Computed values

[ωB97M-V//ωB97X-D3(BJ)] gaseous Nb(NtBu)Br⁻, anion of: bromo(tert-butylimido)niobium: ground-state spin multiplicity = 4
[ωB97M-V//ωB97X-D3(BJ)] gaseous IrH(chd), name: (1,3-cyclohexadiene)hydridoiridium: Ir 5d share of the extra electron's orbital in the relaxed anion = 51 %, C 2p share of the extra electron's orbital in the relaxed anion = 35 %, share of the extra electron's orbital in the relaxed anion that lies outside the free atoms' occupied shells = 11 %, root-mean-square radius of the extra electron's orbital in the relaxed anion = 1.9 Å
[DD-r²SCAN] beta-Si3N4 [P63/m], Ir on Si's site, in its lowest form at each charge (remark: not checked against measurements): relaxation volume (charge 0) = 6.3 Å³
[RPBE//rev-vdW-DF2] splitting of chemisorbed COOH into adsorbed CO2 and a hydrogen adatom on Si-terminated Mo5Si3(110) (remark: not checked against measurements): reaction energy (each species adsorbed separately) = -0.17 eV
[r2SCAN] random zinc-blende Ga0.25Al0.75P alloy: lattice constant a = 5.473 Å, mean Al-P bond length = 2.370 Å, mean Ga-P bond length = 2.368 Å
[DD-r²SCAN] sinoite (disilicon dinitride oxide), oxygen divacancy, in its lowest form at each charge (remark: not checked against measurements): transition level above valence band (0/-1) = 6.20 eV, pressure coefficient of the transition level's height above the valence band (0/-1) = 23 meV/GPa, pressure coefficient of the transition level's depth below the conduction band (0/-1) = 40 meV/GPa
[r²SCAN-D4/SMD//B3LYP-D4] rupture of the Si–N linkage of Si(NH2)3–N(SiH3)2 (a molecular model of silicon nitride) by H3PO4 and H3O⁺ acting together in water, 3 further explicit waters, etchant at 1 mol/L, its parts already together, associative path (remark: this method missed its lab check): Gibbs energy of the reactant complex relative to the separated reactants (25 °C) = -38.8 kJ/mol, Gibbs energy of the first transition state relative to the separated reactants (Si-O forms, 25 °C) = -20.9 kJ/mol, Gibbs energy of the first intermediate relative to the separated reactants (adduct, 25 °C) = -100.7 kJ/mol, Gibbs energy of the second intermediate relative to the separated reactants (adduct, 25 °C) = -82.7 kJ/mol, Gibbs energy of the third transition state relative to the separated reactants (Si-O forms, 25 °C) = -73.5 kJ/mol, Gibbs energy of the third intermediate relative to the separated reactants (adduct, 25 °C) = -115.4 kJ/mol
[r²SCAN+rVV10] a-HfO2 with a surface OH coverage of 6.7 per nm², reaction SiH3Me → SiH2Me* + H* (SiH3Me = methylsilane), 1.19 nm² cell (remark: one patch of a glass that a learned potential made; the product is barely a minimum): length of the new Si-O bond in the product = 1.67 Å, length of the new H-Hf bond in the product = 1.92 Å
[r²SCAN+rVV10] MFM capacitor at 0 V (ferroelectric: tetragonal P4mm PbZr0.5Ti0.5O3 (001), both electrodes: Al (001)), 17 cation planes thick, ending in PbO, ordered alloy, fcc Al strained to fit the film, abrupt single-domain model, planes counted from the interface that the polarization points away from (remark: not checked against measurements; an electrode reconstructed): density of states at the Fermi level in cation plane 7 = 1.1e-06 per eV per cation, density of states at the Fermi level in cation plane 8 = 4.2e-07 per eV per cation, density of states at the Fermi level in cation plane 9 = 3.1e-06 per eV per cation, density of states at the Fermi level in cation plane 10 = 3.4e-06 per eV per cation, density of states at the Fermi level in cation plane 11 = 2.8e-05 per eV per cation, density of states at the Fermi level in cation plane 12 = 4.3e-05 per eV per cation
[RPBE//rev-vdW-DF2] the reaction Ir(MeCp)(chd)* + O* → Ir(MeCp)* + cyclo[CH(O)CHCH2CH2CHCH]* on Ir(211), chd: 1,3-cyclohexadiene (remark: this method puts whole depositions too far uphill): reaction energy (each species adsorbed separately) = -0.34 eV
[rev-vdW-DF2//r²SCAN+rVV10] bare (110) face of tungsten, dicarbonyl(methylcyclopentadienyl)(nitrosyl)molybdenum adsorbed on a full inhibitor layer of (dimethylamino)trimethylsilane (bound by SiMe3(NMe2) → SiC5H14N* + ½ H2; 2.0 per nm²), 1.48 nm² cell (remark: not checked against measurements): molecular adsorption energy (negative if bound) = -0.52 eV
[r2SCAN] tetragonal SrAu2Al2 [P4/nmm], r2SCAN structure: product ρλ of resistivity and mean free path (constant mean free path, along a) = 10.9 ×10⁻¹⁶ Ω m², product ρλ of resistivity and mean free path (constant mean free path, along c) = 32.9 ×10⁻¹⁶ Ω m², product ρλ of resistivity and mean free path (constant mean free path, from the conductivity's mean over directions) = 14.0 ×10⁻¹⁶ Ω m²